Computed values

AuGaAl in P4/nmm
functional: DFT (r2SCAN)
shear elastic modulus: 28.6 GPa
Young's modulus: 78.3 GPa
Poisson coefficient: 0.37
density: 8.84 g cm⁻³
bulk modulus: 101 GPa
universal elastic anisotropy (AU): 0.47

TiRh4Zn2Ga in P4/mmm
functional: DFT (r2SCAN)
shear elastic modulus: 94.0 GPa
Young's modulus: 245 GPa
Poisson coefficient: 0.31
density: 10.1 g cm⁻³
bulk modulus: 211 GPa
universal elastic anisotropy (AU): 0.12

BiSbTe in Pnma
functional: r2SCAN+rVV10
shear elastic modulus: 18.4 GPa
Young's modulus: 45.5 GPa
Poisson coefficient: 0.23
density: 7.67 g cm⁻³
bulk modulus: 26.5 GPa
universal elastic anisotropy (AU): 0.76

Bi2(SeO3)2(SeO4) in C2/c
functional: DFT (r2SCAN)
shear elastic modulus: 22.1 GPa
Young's modulus: 54.8 GPa
Poisson coefficient: 0.24
density: 6.00 g cm⁻³
bulk modulus: 33.4 GPa
universal elastic anisotropy (AU): 1.6

CaFeF5 in P21/c
functional: r2SCAN+U
shear elastic modulus: 28.9 GPa
Young's modulus: 73.9 GPa
Poisson coefficient: 0.28
density: 3.19 g cm⁻³
bulk modulus: 53.9 GPa
universal elastic anisotropy (AU): 2.7
observed: density 3.22 g/cm³

Ni9Zn2Sb in P4/mmm
functional: DFT (r2SCAN)
shear elastic modulus: 80.9 GPa
Young's modulus: 213 GPa
Poisson coefficient: 0.31
density: 9.36 g cm⁻³
bulk modulus: 190 GPa
universal elastic anisotropy (AU): 1.1

Li3PrSb2 in P-3m1
functional: DFT (r2SCAN)
shear elastic modulus: 34.3 GPa
Young's modulus: 81.8 GPa
Poisson coefficient: 0.19
density: 4.95 g cm⁻³
bulk modulus: 44.5 GPa
universal elastic anisotropy (AU): 1.1

VMo in Pm-3m
functional: DFT (r2SCAN)
shear elastic modulus: 65.9 GPa
Young's modulus: 181 GPa
Poisson coefficient: 0.37
density: 8.54 g cm⁻³
bulk modulus: 239 GPa
universal elastic anisotropy (AU): 1.4

GaRuSbO6 in P4_2nm
functional: DFT (r2SCAN)
shear elastic modulus: 116 GPa
Young's modulus: 298 GPa
Poisson coefficient: 0.28
density: 6.67 g cm⁻³
bulk modulus: 227 GPa
universal elastic anisotropy (AU): 1.4

vanadyl arsenate (VO(AsO4)) in P2_1/c
functional: DFT (r2SCAN)
shear elastic modulus: 42.0 GPa
Young's modulus: 96.6 GPa
Poisson coefficient: 0.15
density: 4.01 g cm⁻³
bulk modulus: 33.4 GPa
universal elastic anisotropy (AU): 3.0

LaYFe2Si2 in P4mm
functional: DFT (r2SCAN)
shear elastic modulus: 38.4 GPa
Young's modulus: 98.0 GPa
Poisson coefficient: 0.28
density: 5.60 g cm⁻³
bulk modulus: 72.2 GPa
universal elastic anisotropy (AU): 1.2

LaY3Cu4 in P4/mmm
functional: DFT (r2SCAN)
shear elastic modulus: 31.6 GPa
Young's modulus: 82.4 GPa
Poisson coefficient: 0.30
density: 6.33 g cm⁻³
bulk modulus: 69.4 GPa
universal elastic anisotropy (AU): 0.03

Ti3Nb2 in I4/mmm
functional: DFT (r2SCAN)
shear elastic modulus: 19.3 GPa
Young's modulus: 54.7 GPa
Poisson coefficient: 0.42
density: 6.16 g cm⁻³
bulk modulus: 115 GPa
universal elastic anisotropy (AU): 0.57
observed: Ti0.6Nb0.4 (alloy, Im-3m): Young's modulus 80 GPa; Ti0.6Nb0.4 (alloy, β (bcc), Im-3m): bulk modulus 126.6 GPa (single crystal, from single-crystal elastic constants)

Ag4Zn4Ga in I4/mmm
functional: DFT (r2SCAN)
shear elastic modulus: 23.6 GPa
Young's modulus: 65.4 GPa
Poisson coefficient: 0.39
density: 8.97 g cm⁻³
bulk modulus: 96.8 GPa
universal elastic anisotropy (AU): 3.3

La3Zn2Al in P4/mmm
functional: DFT (r2SCAN)
shear elastic modulus: 25.7 GPa
Young's modulus: 65.4 GPa
Poisson coefficient: 0.27
density: 5.92 g cm⁻³
bulk modulus: 48.2 GPa
universal elastic anisotropy (AU): 1.1

Al4GeO8 in C2/m
functional: DFT (r2SCAN)
shear elastic modulus: 109 GPa
Young's modulus: 276 GPa
Poisson coefficient: 0.26
density: 3.99 g cm⁻³
bulk modulus: 185 GPa
universal elastic anisotropy (AU): 0.52
observed: Al4GeO8 (phase not stated): density 3.63 g/cm³